Computed values

Compound, Case, Theory, Remark, Lower limit of log10 of the uptake rate on Ru(0001) over that on SiOCH (150 °C), Upper limit of log10 of the uptake rate on Ru(0001) over that on SiOCH (150 °C)
pristine Ru(0001) against a methylated amorphous SiO2 model of SiOCH bearing 2.8 Si-CH3 and 1.4 OH groups per nm², "initial uptake of (2,4-dimethylpentadienyl)(ethylcyclopentadienyl)ruthenium after the inhibitor (dimethylamino)trimethylsilane (100 Pa; a layer with a one-molecule gap in each cell wherever it stays, which leaves SiOCH with none), precursor at 10 Pa", transition-state theory on r²SCAN+rVV10 (no better than guessing on published processes), "this method missed its lab check on sticking probabilities; first steps on ideal surfaces, not a film's selectivity; one patch of a glass that a learned potential made; the limits are for a further step that takes 1 s or no time; the slab may have a lower form; this approach missed its lab check on selectivity; uptake on Ru(0001) may be too high; uptake on SiOCH may be too low", 11.2, 12.7